Simulation summary

Compound	Symmetry	Case	Theory	Remark	Result
LaBSiO5	P31	neutral He interstitial, 24-atom cell	AM05	doubtful: the cells may differ in a second way, such as a distortion that only some of them made, so their differences needn't come from the stated change	computed largest gap near EF 4.654 eV; computed occupied-unoccupied gap 4.654 eV
Ge5Si2C9	Pm	-	DFT (PBEsol)	-	unit-cell edge length a 6.003 Å; unit cell dimension b 2.773 Å; lattice parameter c 11.11 Å
WIr2Ga	P4/mmm	(110) surface, 6.0 Å film	hybrid DFT (HSE06)	-	computed band gap 0.0 eV
Nb3Si2	P4/mbm	Re at the Si position (ReSi), on 1 of 12 sublattice sites	hybrid DFT (HSE06)	-	substitution energy 2.5 eV
Hf2Pt2AlSb	I-42d	(110) facet, 6.6 Å thick	HLE16	-	WF 4.3 eV
IrAg2CuAl4	P3m1	Au at the Ir position (AuIr), on 1 of 4 sublattice sites	rev-vdW-DF2	doubtful: it includes the strain energy of another functional's geometry	substitution energy 0.9 eV
AuAgSb	F-43m	neutral C interstitial (C_i), 24-atom supercell	mBEEF	-	DOS near EF (about ±0.4 eV) 0.359 states/eV per atom
Mg3ZrIr4	P4/mmm	Pt at the Ir position (PtIr), on 1 of 16 sublattice sites	MS-B86bl	-	DOS near EF (about ±0.4 eV) 0.374 states/eV per atom
TlGeI3	Pnma	(010) facet, 6.5 Å thick	DFT (r2SCAN)	-	ionization potential 6.0 eV
Nb6Ni7	R-3m	(10-11) facet, 8.2 Å thick	DFT (PBEsol)	-	DOS near EF (about ±0.2 eV) 1.160 states/eV per atom
BaMg2Ga6	Immm	Sr at the Ba position (SrBa), on 1 of 4 sublattice sites	DFT (r2SCAN)	-	unit-cell edge length a 4.312 Å; unit cell dimension b 7.533 Å; lattice parameter c 12.03 Å; average distance from the dopant site to its 12 nearest neighbors 3.422 Å; change in average atomic volume -1.411 %
CaSnN2	R-3m	neutral Sn vacancy, 28-atom cell, from the pure elements	PBEsol+D3(BJ)	doubtful: it includes the strain energy of another functional's geometry	defect formation energy 8.0 eV
BaAu4In6	P-6m2	neutral Au antisite on the In site (AuIn) (11-fold site), supercell size: 33 atoms, reference: pure elements	PET-OMAD-S (machine-learned potential)	-	defect formation energy 0.3 eV
Mg3La4Ag	P4/mmm	neutral N interstitial (N_i), supercell size: 32 atoms, reference: pure elements	hybrid DFT (HSE06)	doubtful: it includes the strain energy of another functional's geometry	defect formation energy -2.3 eV
CePtZn	Pnma	-	PET-OMat-S (machine-learned potential)	-	lowest zone-centre optic mode frequency (negative when imaginary) 49.56 cm^-1
HfNiGe	F-43m	(110) surface, 12.3 Å film	HSE03	doubtful: it includes the strain energy of another functional's geometry	surface energy γ 2.4 J/m2
CdHg4S5	Cm	(010) surface, 8.3 Å film	DFT (PBEsol)	-	surface energy γ 0.3 J/m2
BiSeI	Pnma	Te at the I position (TeI), on 1 of 8 sublattice sites	PBE0@PBE	-	computed occupied-unoccupied gap 1.451 eV; M_tot per cell 1 Bohr magnetons; largest single-site spin moment (m_max) 0.310 Bohr magnetons
RuSn2	I4/mcm	(100) surface, 12.7 Å film	DFT (PBEsol)	-	WF 4.3 eV
Ba8Mg	I4/mmm	(100) facet, 14.2 Å thick	BEEF-vdW	-	DOS near EF (about ±0.2 eV) 1.611 states/eV per atom
RuCo2Ag	P3m1	(11-20) facet, 3.9 Å thick	DFT (PBEsol)	-	magnetization M 1.0 Bohr magnetons per atom
Y5PdCu4	P4/mmm	neutral Y vacancy (VY) (site 3 of 3), supercell size: 40 atoms, reference: pure elements	DFT (r2SCAN)	-	defect formation energy 2.3 eV
KMg4Bi3	P4/mmm	neutral Mg self-interstitial (Mg_i), supercell size: 32 atoms, reference: pure elements	hybrid DFT (HSE06)	doubtful: it includes the strain energy of another functional's geometry	defect formation energy 1.5 eV
NaYP2S6	P-1	neutral Y vacancy (VY), 40-atom supercell	DFT (PBEsol)	-	computed largest gap near EF 1.437 eV; computed occupied-unoccupied gap 0.000 eV